DFT results

Calculations on a Zn atom (bonded to 4 O; 3.11 Å from the defect) at an O vacancy holding one H (charge -1; as H on metal; the missing O was bonded to 3 In and 1 Zn; nearest metals In at 2.1 Å, Zn at 2.3 Å, In at 2.4 Å, In at 2.4 Å and In at 3.1 Å) in amorphous phase of In-Ga-Zn-O with 1:3:6 cation stoichiometry with LAK on r2SCAN geometries (remark: such values missed their lab check; a learned potential made the glass; it may ionize in a larger cell; metals trap two of the electrons, and in HSE06 such forms are almost never as stable as charge +1) yield a ⁶⁷Zn quadrupole coupling constant (C_Q) of 23.5 MHz. With HSEsol, we obtain for a vacancy of O next to a vacancy of Si in alpha-quartz SiO2 (space group P3221) (in its lowest form at each charge) (remark: depends on the cell's size; not checked against measurements) a defect relaxation volume for q = 0 of -35.2 Å3, a rate of change of formation energy with (001) in-plane biaxial tensile strain at charge 0 of -66 meV/%, a minimum ∂E_form/∂ε over orientations, uniaxial tension along [100] with lateral relaxation, charge state 0 of -111 meV/% and a rate of change of the formation energy with uniaxial-stress tensile strain along [100], q = 0, highest value over orientations of 91 meV/%. Calculations on an F atom (bonded to Ti, and to Ru of the surface; F-Ti 1.93 Å, F-surface Ru 2.19 Å; one of 2 alike) of intact adsorbed TiF4 on uncovered (0001) face of ruthenium (coverage 0.99 × 10¹⁴ cm⁻²) with r2SCAN on r2SCAN+rVV10 geometries yield a ground-state partial charge on F from Bader analysis of -0.69 e, a final-state Bader charge of F, including the core-hole charge of -0.03 e and a Bader electrons gained by the adsorbate upon core-hole creation (overestimates the charge transfer) of 0.51. Calculations on an O atom (bonded to 3 In and 1 Ga; 3.00 Å from the defect) at an O vacancy holding one H (charge -1; as H on metal; the missing O was bonded to 1 Ga and 3 Zn; nearest metals Ga at 1.8 Å, Zn at 1.9 Å, Zn at 2.5 Å, Zn at 2.9 Å and Zn at 3.3 Å) in amorphous phase of In-Ga-Zn-O with 2:1:3 cation stoichiometry with HSE06 on r2SCAN geometries (remark: such values missed their lab check; a learned potential made the glass; it may ionize in a larger cell; metals trap two of the electrons, and in HSE06 such forms are almost never as stable as charge +1; the sign means little, as η is near 1) yield a NQCC C_Q for ¹⁷O of 2.00 MHz. Calculations on an O atom (bonded to 2 Al at 1.83 to 1.89 Å and 1 Ga at 1.91 Å; 2.5 Å from the defect's centre; 1.0 Å into the amorphous Al2O3 from the interface at the Ga face (0001) of Al0.25Ga0.75N) at an O vacancy (charge 0; 3.0 Å into the amorphous Al2O3 from the interface at the Ga face (0001) of Al0.25Ga0.75N) in a stack of Al₂O₃/Al₀.₂₅Ga₀.₇₅N(0001) interface with PBEsol ΔSCF on HSE06 geometries (remark: atoms' shifts narrowly missed their lab check; one small model of the interface; the glass has partly ordered) yield an O 1s BE shift (reference: mean peak position inside the amorphous Al₂O₃, defect absent) of -0.85 eV, an initial-state contribution to the O 1s core-level shift relative to the mean line position inside defect-free amorphous Al₂O₃ of -0.10 eV and a screening contribution to the O 1s binding-energy shift with respect to the average inside the a-Al₂O₃ without the defect of -0.75 eV. Calculations on wurtzite GaN with Sr on 12.5% of the cation sites and Sn on 12.5% of the cation sites (stress-free, one quasi-random Ga36Sr6Sn6N48 cell, uniform polarization reversal through the layered hexagonal structure) with DFT-PBEsol (remark: the same calculation in r2SCAN+rVV10 missed its lab check; real films switch at far lower fields) yield an intrinsic coercive field for forward switching, from the steepest slope of the energy path of 34.3 MV/cm and an E_c,int from the path's maximum slope, backward direction of 32.1 MV/cm. Calculations on Br trapped at a vacancy of Ti in TiAl3 (space group I4/mmm) (Br next to 3 Ti and 9 Al, one Al atom moved from its own site to a site of Ti, including the vacancy's formation, Br taken from HBr with release of H2, removed Ti referred to the pure element) with PBEsol on rescaled r2SCAN geometries (remark: not checked against measurements) yield a solution energy E_sol excluding zero-point energy of 3.65 eV and a solution energy with zero-point vibrational energy (ZPVE) evaluated at the r2SCAN level of 3.65 eV. Calculations on the aqueous oxidation of the Si-Ge bond of SiH2(GeH3)-GeH3 (a cluster model of SiGe) by HO2⁻ (2 further explicit waters, etchant at 1 mol/L, multistep oxidation) with PBE0-D3(BJ)/SMD//B3LYP-D4 (remark: this method missed its lab check; ωB97M-V's barriers for Ge and SiGe are far above those from measured etch rates) yield a Δ‡G at 25 °C (greatest increase from the reactants or any preceding local minimum) of 46.8 kJ mol⁻¹ and a decadic logarithm of the Eyring–Polanyi rate per bond in s⁻¹ at 25 °C with etchant at 1 mol dm⁻³ of 4.6. Calculations on an ordered monolayer of the alcohol C10H5F17O (R-OH → RO* + H*, R = 1H,1H,2H,2H-perfluorodecyl, H* on a surface anion) on clean (10-10) facet of GaN (grafting density 2.03 molecules/nm², 1 per simulation cell) with BEEF-vdW on rev-vdW-DF2 geometries (remark: not checked against measurements) yield a per-molecule reaction energy ΔE_r (from the uncoated surface and gaseous reactant, ΔE_r < 0 favorable) of -3.01 eV. With LAK + Landauer transport, we obtain for Mg at the Σ5 (310)[001] symmetric tilt grain boundary in bcc W (substituting for W, 1.26 solute atoms per nm²) (remark: the same calculation in r2SCAN missed its lab check on pure metals' clean boundaries; may not be converged) a solute contribution to the specific grain boundary resistance of 0.31 fΩ m², a Sharvin-corrected specific resistance of 1.60 fΩ m², a mean electron reflectance of 55.0 % and a conductance per area from the Landauer formula of 0.3442 ×10¹⁵ S/m². Calculations on the Cl_C–V_Si complex in 4H-SiC (C_h–Si_k site pair, total magnetization 1 μ_B (q = 0) and 0 μ_B (q = -1)) with DFT-r2SCAN (remark: such energies were too low in their lab check) yield a vertical luminescence energy for conduction-band electron capture, initial defect charge 0 of 0.70 eV, a vertical photoionization energy for electron emission from charge state -1 of 1.32 eV, an E_em for hole capture at q = -1 (vertical, if radiative) of 1.29 eV and a vertical hole photoionization energy of the defect in charge state 0 of 1.91 eV. With DFT (LDA), we obtain for the polar Pca2₁ phase of Hf₀.₅Zr₀.₅O₂ with 9.38 cat.% La and 9.38 cat.% V (0 GPa, Hf₁₃Zr₁₃La₃V₃O₆₄ quasirandom supercell, single configuration, single domain, 1-axis on the long axis, 3-axis on the polarization vector as defined from cubic fluorite) (remark: not checked against measurements; functionals disagree widely) an effective piezoelectric coefficient d33,f of a clamped film along c of -5.19 pm/V. Calculations on an O atom (bonded to 1 In, 1 Ga and 1 Zn; 3.32 Å from the defect) at an O vacancy (charge 0; the missing O was bonded to 1 In and 2 Zn; nearest metals Zn at 1.7 Å, Zn at 1.8 Å, In at 1.8 Å, In at 3.2 Å and Ga at 3.5 Å) in amorphous phase of In-Ga-Zn-O with 3:1:2 cation stoichiometry with DFT-r2SCAN (remark: such values missed their lab check; a learned potential made the glass) yield a NQCC C_Q for ¹⁷O of 2.78 MHz and an EFG tensor asymmetry of 0.78. Calculations on a Hf atom (bonded to 6 O at 1.96 to 2.33 Å; 2.3 Å from the defect's centre; 0.6 Å into the amorphous HfO2 from the interface) at an O vacancy (charge 0; 1.3 Å into the amorphous In2O3 from the interface) in a stack of amorphous HfO2 on amorphous In2O3 with DFT-HSE06 (remark: one small model of the interface) yield a ground-state Hf partial charge from intrinsic atomic orbitals of 1.49 e. Calculations on the reaction In(CH3)2* → InCH3* + CH3(g) (desorption of a radical) at a surface P atom on otherwise adsorbate-free GaP(110) surface (1.25 nm² supercell) with HSE06-D3(BJ)//r2SCAN+rVV10 (remark: not checked against measurements) yield a desorption energy (E_des) of 2.35 eV. With r2SCAN ΔSCF on r2SCAN+rVV10 geometries, we obtain for a Zr atom (bonded to 4 Cl, and to 2 O of the surface) of intact adsorbed ZrCl4 on pristine monoclinic HfO₂(001) (coverage 0.95 × 10¹⁴ cm⁻²) (remark: not checked against measurements; the surface is metastable, as it has a lower form; partly dissociated, with a bond stretched by over 18%; a bond of the surface opens; less sure for a transition metal in a compound) a Zr 3d5/2 core-level shift with respect to Zr bound to 4 Cl atoms in gaseous ZrCl₄ of -1.75 eV, an initial-state contribution to the Zr 3d5/2 core-level shift relative to Zr bonded to 4 Cl in gas-phase ZrCl₄ of -0.54 eV and a core-hole screening part of the Zr 3d5/2 CLS relative to Zr coordinated to 4 Cl in an isolated ZrCl₄ molecule of -1.21 eV.